| Crystal | Symmetry | Theory | Formation energy [eV per atom] |
|---|---|---|---|
| Tl6AsPO8 | P3 | MACE-MPA-0 (machine-learned potential) | -1.4 |